DFT results

r2SCAN on HSE06 geometries predicts that C on the Al site in alpha-Al$_{2}$O$_{3}$ (charge +3, spin 1, about C1 symmetry, nucleus: Al with 6 O at 1.83 to 1.99 Å, 1.88 Å from the atom with the most spin) (remark: the isotropic part lacks core polarization) has an isotropic component of the aluminum-27 hyperfine interaction of -11.5 MHz and a ²⁷Al dipolar hyperfine coupling b (A$_{∥}$ = a$_{iso}$ + 2b) of 0.48 MHz.